## triclinic Cd(CH4N2S)2(SCN)2·2H2O [P-1]
r²SCAN+rVV10 results
field gradient Vzz (Cd): 5.97 ×10²¹ V/m²
field gradient's asymmetry (Cd): 0.98
field gradient Vzz (O): -13.6 ×10²¹ V/m²
field gradient's asymmetry (O): 0.85
quadrupole coupling size (O): 8.39 MHz
highest NQR line (O): 2.28 MHz

## monoclinic CaAtBr [C2/m]
r²SCAN+rVV10 results
field gradient Vzz (Br): -3.18 ×10²¹ V/m²
field gradient's asymmetry (Br): 0.57
quadrupole coupling size (Br): 23.7 MHz
highest NQR line (Br): 12.5 MHz

## tetragonal Sc4WRu5 [P4/mmm]
r2SCAN results
field gradient Vzz (W): -0.01 ×10²¹ V/m²

## Mg3BN3 [P63/mmc]
r2SCAN results
field gradient Vzz (B): -3.79 ×10²¹ V/m²
field gradient's asymmetry (B): 0.00
quadrupole coupling size (B): 3.72 MHz
highest NQR line (B): 1.86 MHz